Q: What does r2SCAN meta-GGA give for RhSbTe (space group P2_13)?
A: The calculated density is 8.73 g/cm³, the E_hull (compound itself excluded from the hull) is -59 meV per atom and the cohesive energy per atom is 3.97 eV atom⁻¹.
When RhSbTe (pyrite type) is measured, the density is 8.96 g/cm³ (298 K, X-ray density).

Task: estimate the r2SCAN meta-GGA result for ScNiGa (space group Pnma).
Answer: ΔH_f -0.7 eV atom⁻¹

Q: What does r²SCAN+U give for MnFe3In3GaO12 (space group P6_3/mmc)?
A: The calculated density is 6.02 g/cm³ and the E_hull (compound itself excluded from the hull) is 38 meV per atom.

Task: estimate the r²SCAN+U result for La3TiO6 (space group P1).
Answer: net magnetic moment μ 0.0 μB/atom

Task: estimate the r2SCAN meta-GGA result for W5Si2 (space group I4/mmm).
Answer: atomic volume 15 Å³/atom

Task: estimate the r2SCAN meta-GGA result for CaC2As2 (space group Pm).
Answer: calculated density 4.02 g/cm³, E_hull (compound itself excluded from the hull) 52 meV per atom, cohesive energy per atom 5.09 eV atom⁻¹ and density of states at the Fermi energy 0.11 per eV per atom

Q: What does r2SCAN meta-GGA give for Ti6IrCu (space group Pmna)?
A: The atomic volume is 16 Å³/atom.

Q: What does r2SCAN meta-GGA give for La4O5 (space group R-3m)?
A: The net magnetic moment μ is 0.0 μB/atom.

Q: What does r²SCAN+U give for Fe7Mo3O18 (space group Cmmm)?
A: The calculated density is 4.82 g/cm³ and the E_hull (compound itself excluded from the hull) is 93 meV per atom.

Task: estimate the r²SCAN+rVV10 result for AlZrMoS5 (space group Pca2_1).
Answer: calculated density 3.73 g/cm³, E_hull (compound itself excluded from the hull) 129 meV per atom and cohesive energy per atom 5.12 eV atom⁻¹

Task: estimate the r²SCAN+rVV10 result for Zn3Sb2As4 (space group P21).
Answer: ΔH_f -0.2 eV atom⁻¹

Task: estimate the a fit to the RPA's screening (on r²SCAN's bands) result for magnesium sulfide (space group F-43m).
Answer: inverse screening length μ 1.19 Å⁻¹

Q: What does r²SCAN+U give for brownmillerite dicalcium ferrite?
A: The G is 60 GPa and the tensile modulus is 158 GPa.

Task: estimate the r²SCAN+rVV10 result for the (201) surface of YCuAu2 (space group Pmmn).
Answer: work function Φ 4.0 eV

Q: What does r2SCAN meta-GGA give for IrOF4 (space group P-3c1)?
A: The atomic volume is 14 Å³/atom.

Q: What does r²SCAN+rVV10 give for InSbSiSe5 (space group P2_1/c)?
A: The atomic volume is 28 Å³/atom.

Task: estimate the r²SCAN+U result for MnFeF6 (space group C2/c).
Answer: G 33 GPa and tensile modulus 70 GPa

Q: What does r²SCAN+DMFT at 600 K, paramagnetic give for Ba7Mo4Tc4O24 (space group P-43m) (double counting: following, bands: r2scan, kelvin: 600)?
A: The DMFT gap in the paramagnetic phase is 0.0 eV, the DMFT persistent local moment is 1.30 Bohr magnetons and the instantaneous local moment (DFT+DMFT) is 2.04 Bohr magnetons.

Q: What does r²SCAN+U+rVV10 give for Ni4Al2O7 (space group P-3m1)?
A: The atomic volume is 10 Å³/atom.

Task: estimate the r2SCAN meta-GGA result for Lu2Ta5V3Fe20 (space group I-4m2).
Answer: max. atomic moment 2.55 Bohr magnetons, J_s 1.02 T and abs(P(E_F)) 7 %

Q: What does r²SCAN+U give for Ga2VO4 (space group Imma)?
A: The calculated density is 5.78 g/cm³, the E_hull (compound itself excluded from the hull) is 49 meV per atom and the density of states at the Fermi energy is 0.04 per eV per atom.

Q: What does r²SCAN+rVV10 give for NiAu4S3 (space group C2)?
A: The atomic volume is 20 Å³/atom.

Task: estimate the r2SCAN meta-GGA result for Zn3Fe4S9 (space group P1).
Answer: bulk modulus B 38 GPa

Task: estimate the r2SCAN meta-GGA result for Sr5As2S2 (space group R-3m).
Answer: atomic volume 31 Å³/atom